DFT results

crystal  case  theory  unit-cell edge length a [Å]  unit cell dimension b [Å]  vertical height h between the lowest and highest atoms [Å]  average bond length at the dopant site (3 nearest neighbors) [Å]  relative variation of the area per atom [%]
Hf3S4Se2  P_{S} defect (site 3 of 4) in a sheet, 1 in 12  DFT-PBE  3.658  19.15  3.148  2.540  -0.847